Formula; Space group; Case; Functional; Remark; Result
CaLaNiCu; Amm2, No. 38; -; r²SCAN; -; "density of states within about 0.2 eV of the Fermi level 0.726 states/eV per atom; mean Fermi velocity 3.524 10⁵ m/s"
InGa₃AsBi₃; Amm2, No. 38; -; r2SCAN+rVV10; -; volume 30.6 Å³ per atom
YbNi₂Si₂; I4/mmm, No. 139; -; HSE06; -; formation energy -0.64 eV per atom
LiCd₂AlSe₄; I4̄, No. 82; P = 4 GPa; HSE06; -; theoretical smallest direct gap 2.911 eV
PbHg₂TeSSe; P2₁, No. 4; at the lattice parameters of CdHg₂TeSSe; PBEsol; -; mean distance from the Pb site to its 4 nearest neighbours 2.970 Å
ZnTlAlSeTe₃; P1, No. 1; -; PBEsol; -; volume 30.1 Å³ per atom
Sn₃Ge₂Pb; I4̄m2, No. 119; -; HISS; -; volume 31.0 Å³ per atom
Au₃Cu; Pm3̄m, No. 221; (110)-plane biaxial strain: +2%; HSE06; -; "energy relative to the unstrained cell 5.897 meV/atom; mean in-plane stress, positive in tension 3.440 GPa"
ordered Cd₀.₇₅Zn₀.₂₅S₀.₅Te₀.₅; R3m, No. 160; -; r²SCAN; -; formation energy -0.67 eV per atom
CoAu3; R-3m; -; HSE06; -; volume 16.6 Å³ per atom
VNb5N6; R32; -; PBEsol; -; "density of states within about 0.4 eV of the Fermi level 0.175 states/eV per atom; shear modulus (Hill average) 225.5 GPa; Young's modulus (Hill average) 553.2 GPa; elastic constant C11 595.9 GPa; elastic constant C12 222.3 GPa; elastic constant C13 148.0 GPa"
ordered Ga₀.₅Al₀.₅P₀.₅As₀.₅; R3m, No. 160; -; PBEsol; -; theoretical band gap 1.16 eV
ordered Si₀.₂₅Ge₀.₇₅O₂; P4̄, No. 81; (001)-plane biaxial strain: +2.4%; MACE-MPA-0 (machine-learned potential); without LO-TO splitting; highest zone-center phonon 985 cm⁻¹
TaV₂N₃; R32, No. 155; at the lattice parameters of TaW₂N₃; r²SCAN; -; "mean distance to the nearest neighbour 2.190 Å; mean distance from the V site to its 6 nearest neighbours 2.201 Å"
SrCu₂SiS₄; I4̄2m, No. 121; -; HISS; -; "elastic constant C13 53.19 GPa; elastic constant C33 54.60 GPa; elastic constant C44 32.18 GPa; Poisson's ratio (Hill average) 0.334; longitudinal speed of sound in a polycrystal 4.888 km/s; transverse speed of sound in a polycrystal 2.442 km/s"
Ti₃MoRh₂; P4/mmm, No. 123; at the lattice parameters of Ti₃MoCu₂; PBEsol; -; "resistivity from phonons at 300 K (in the basal plane) 19.72 μΩ cm; resistivity from phonons at 300 K (along c) 30.77 μΩ cm; electron-phonon coupling constant λ 0.401; electrons' mean free path at 300 K 5.914 nm"
MoSbBi; I4/mmm; +1.5% biaxial strain in the (001) plane; r2SCAN+rVV10; doubtful; density of states within about 0.2 eV of the Fermi level 0.522 states/eV per atom
Ti6HfSiC4; P-6m2; on the lattice of Ti6AlSiC4; HSE06; -; theoretical band gap 0.00 eV
Ag₆As₂O₆SeS; R3, No. 146; -; rMS-RPBEl; -; formation energy -0.23 eV per atom
PbSe; P6₃mc, No. 186; -; LDA; -; lowest optical phonon at the zone centre (negative if imaginary) 20.33 cm⁻¹
MgPtTe; F4̄3m, No. 216; -; v2-sregTM; -; "density of states within about 0.2 eV of the Fermi level 0.158 states/eV per atom; mean Fermi velocity 6.117 10⁵ m/s"
Cu₂CdSiO₄; C2/m, No. 12; -; LDA; -; electron effective mass 0.50 electron masses
Ti₃Au; P4/mmm, No. 123; under biaxial strain of +2% in the (001) plane, other dimensions fixed; HSE12s; without LO-TO splitting; highest zone-center phonon 253 cm⁻¹
Cu₂Ga₂SO₃; Cm, No. 8; at the lattice parameters of Cu₂In₂SO₃; HSE06; -; theoretical band gap 1.58 eV
Ti₂WAl₃; Cmmm, No. 65; -; r²SCAN; -; volume 15.6 Å³ per atom
ordered Cs₀.₂₅Rb₀.₇₅Sr₀.₅Ca₀.₅As; Fmm2, No. 42; -; r2SCAN+D3(BJ); -; "mean electronic relative permittivity 5.321; long-wavelength refractive index (mean over directions) 2.307"
RbNaPtC₂; P3m1, No. 156; -; TM; -; formation energy 0.08 eV per atom
La₂ScZn; P4mm, No. 99; -; PET-OMat-S (machine-learned potential); -; "elastic constant C44 29.18 GPa; Poisson's ratio (Hill average) 0.220; longitudinal speed of sound in a polycrystal 3.134 km/s; transverse speed of sound in a polycrystal 1.878 km/s; elastic Debye temperature 204.5 K"
B4AsP3; Cm; -; r²SCAN; -; "hole mass (harmonic mean over directions) 0.332 m_e; shear modulus (Hill average) 164.9 GPa; Young's modulus (Hill average) 370.2 GPa; highest zone-centre vibration of the computed cell 792.8 cm⁻¹; energy of mixing from BP and BAs in the P63mc structure 13.67 meV/atom; Poisson's ratio (Hill average) 0.122"
InB₃AsPSb₂; P1, No. 1; -; PET-OMat-S (machine-learned potential); -; volume 18.7 Å³ per atom
MgRh5; R32; -2.4% biaxial strain in the (0001) plane; PET-OMat-S (machine-learned potential); -; lowest optical phonon at the zone centre (negative if imaginary) 116.1 cm⁻¹
Ta₂C; Pnnm, No. 58; -; r2SCAN+D3(BJ)+SOC; -; density of states within about 0.2 eV of the Fermi level 0.208 states/eV per atom